Computed values

Crystal	System	Theory	Remark	Mean absolute ¹⁷O quadrupolar coupling constant C_Q over all sites [MHz]	Average absolute ¹⁷O NQCC (C_Q) across the 70 sites bonded to 3 metal cations [MHz]	Average absolute ¹⁷O NQCC (C_Q) across the 26 sites bonded to 4 metal cations [MHz]
low-density amorphous InGaZnO4 (4.75 g/cm³)	96 O atoms, no defects, quench #3	HSE06 on r²SCAN geometries	such values missed their lab check; a learned potential made the glass	4.53	5.13	2.93